Calculated properties

Q: What does r2SCAN+D3(BJ) give for ordered AlSe0.5S0.5 [P2_1/m, no. 11] (remark: doubtful)?
A: The incompressibility is 32 GPa.

Task: estimate the PET-MAD-S 1.6 (machine-learned potential) result for CuMgSe2 [P-6m2, no. 187].
Answer: elastic stiffness constant C44 14.47 GPa, Poisson's ratio from the Hill-averaged bulk and shear moduli 0.388, aggregate compressional wave velocity V_P 4.144 km/s, polycrystalline transverse sound velocity 1.771 km/s and Debye temperature Θ_D from the average sound velocity 212.6 K

Task: estimate the MACE-MPA-0 (machine-learned potential) result for Ag3Nb [Fm-3m, no. 225].
Answer: ΔE_f 0.4 eV/atom

Task: estimate the MACE-MPA-0 (machine-learned potential) result for BaGd2Se3 [C2/m].
Answer: incompressibility 58 GPa

Task: estimate the vdW-DF-cx result for MgInGaSiO6 [R3].
Answer: directionally averaged hole effective mass (harmonic mean) 1.742 m_e

Q: What does DFT (LDA) give for iodine trichloride [P-1, no. 2]?
A: The directionally averaged hole effective mass (harmonic mean) is 2.324 m_e.

Task: estimate the HISS result for Ga3ZnCo4 [P4/mmm, no. 123].
Answer: calculated band-gap energy 0.0 eV

Task: estimate the PET-OMat-S (machine-learned potential) result for Pd7CoB4 [Amm2, no. 38] (remark: without LO-TO splitting).
Answer: top zone-centre optical mode 440 cm-1